harmonic free energies on RPBE//rev-vdW-DF2 predicts that adsorbed NH3 on Al/Cu-terminated η2-CuAl(001), axes b < c < a (in-plane cell area 1.23 nm²) (remark: not checked against measurements; rough, and ignores reactions) has an equilibrium surface coverage at 200 °C under 10 Pa of NH3 of 0.0 per nm², an equilibrium surface coverage at 300 °C under 10 Pa of NH3 of 0.0 per nm² and an equilibrium surface coverage at 400 °C under 10 Pa of NH3 of 0.0 per nm².